We ran r2SCAN on a (104)-oriented Ba2CuF6 surface (I4/mmm) (terminated by 1.5 F (out of CuF6), with Ba, CuF4.5 (out of CuF6) and Ba beneath) and found that its empty surface states below conduction bottom is 0.39 eV and its tensile surface stress averaged over directions is 0.0 N/m.
We ran HSE06 on a titanium–oxygen divacancy (V_Ti–V_O) in rutile titanium dioxide (remark: sensitive to the host's soft mode; the host may rearrange around v_O–v_Ti(+2); a lower state of v_O–v_Ti(+2) may be missing; shallow levels aren't counted) and found that its highest stable charge is 2 e.
We ran r²SCAN with HSE06 band edges on interstitial H in CaAu2O4 (I41/a) and found that its zero phonon line (hole capture at charge 0) is 2.31 eV, its relaxation energy (hole capture at charge 0) is 0.89 eV, its emission peak if radiative (hole capture at charge 0) is 1.42 eV and its emission width at 300 K (hole capture at charge 0) is 0.54 eV.
We ran r²SCAN+rVV10 with HSE06 band edges on a Se vacancy in arsenic triselenide (C2/m) (site 4i at 0.47 0 0.71) (remark: further charges may be stable) and found that its transition level above valence band (+2/0) is 0.52 eV and its transition level below conduction band (+2/0) is 0.54 eV.